| compound | symmetry | theory | result |
|---|---|---|---|
| NiAg5Au2In16 | I222 | DFT (r2SCAN) | density 8.941 g/cm³; mean distance to the nearest neighbour 2.858 Å; mean distance from Ag to its 10 nearest neighbours 2.936 Å; mean distance from Ni to its 10 nearest neighbours 2.802 Å |
| GaAl3AsP2Bi | Cm, monoclinic | hybrid DFT (HSE06) | density 4.369 g/cm³; mean distance to the nearest neighbour 2.451 Å; lattice constant a 8.101 Å; lattice constant b 8.110 Å; lattice constant c 5.745 Å; β of the conventional cell 90.11 ° |
| RuPd3Si4 (ruthenium palladium silicide) | Pm, monoclinic | DFT (r2SCAN) | density 7.712 g/cm³; mean distance to the nearest neighbour 2.426 Å; lattice constant a 5.653 Å; lattice constant b 3.201 Å; lattice constant c 6.339 Å; β of the conventional cell 90.08 ° |
| V2Ga3 intermetallic | P-1, triclinic | DFT (r2SCAN) | density 7.228 g/cm³; mean distance to the nearest neighbour 2.604 Å; mean distance from Ga to its 12 nearest neighbours 2.753 Å |
| GeSi2N4 | Pm | DFT (r2SCAN) | density 3.982 g/cm³; mean distance to the nearest neighbour 1.744 Å; lattice constant a 7.727 Å; lattice constant b 2.962 Å; lattice constant c 7.752 Å; β of the conventional cell 119.7 ° |
| Ta2Ti3Nb4 intermetallic | Fmmm, orthorhombic | DFT (r2SCAN) | density 9.140 g/cm³; mean distance to the nearest neighbour 2.804 Å; lattice constant a 4.689 Å; lattice constant b 9.667 Å; lattice constant c 14.06 Å; mean distance from Ta to its 8 nearest neighbours 2.842 Å |
| Fe3Mo3Co intermetallic | I4mm, tetragonal | DFT (r2SCAN) | density 9.189 g/cm³; mean distance to the nearest neighbour 2.566 Å; mean distance from Fe to its 8 nearest neighbours 2.563 Å; mean distance from Mo to its 8 nearest neighbours 2.598 Å |
| AlIn3Cu2 intermetallic | Fmm2, orthorhombic | DFT (r2SCAN) | density 7.526 g/cm³; mean distance to the nearest neighbour 2.702 Å; lattice constant a 5.244 Å; lattice constant b 9.119 Å; lattice constant c 9.201 Å; mean distance from Al to its 15 nearest neighbours 3.150 Å |
| ZrAuCu2Ni2 intermetallic | Imm2, orthorhombic | DFT (r2SCAN) | density 11.00 g/cm³; mean distance to the nearest neighbour 2.540 Å; lattice constant a 4.847 Å; lattice constant b 4.878 Å; lattice constant c 6.803 Å; mean distance from Cu to its 6 nearest neighbours 2.420 Å |
| Mg4Zn4TeSe7 | Pm, monoclinic | hybrid DFT (HSE06) | density 4.242 g/cm³; mean distance to the nearest neighbour 2.509 Å; lattice constant a 6.790 Å; lattice constant b 8.336 Å; lattice constant c 7.187 Å; β of the conventional cell 90.12 ° |
| Cu2RhTi2Al intermetallic | I4/mmm, tetragonal | DFT (r2SCAN) | density 7.004 g/cm³; mean distance to the nearest neighbour 2.593 Å; lattice constant a 4.187 Å; lattice constant c 19.09 Å; mean distance from Al to its 14 nearest neighbours 2.788 Å; mean distance from Ti to its 14 nearest neighbours 2.811 Å |
| Pb2Ti4O9Cl2 | C2/m, monoclinic | DFT (r2SCAN) | density 5.352 g/cm³; mean distance to the nearest neighbour 2.047 Å; lattice constant a 16.21 Å; lattice constant b 3.707 Å; lattice constant c 10.72 Å; β of the conventional cell 127.8 ° |